| Compound | Symmetry | Method | Result | experiment |
|---|---|---|---|---|
| monoclinic Ga2S3 | Cc | DFT-HSE06 | calculated band gap 2.93 eV | band gap 2.8 eV |
| Na2GeO3 | Cmc21 | QSGW | Eg^dir (QSGW) 8.41 eV | - |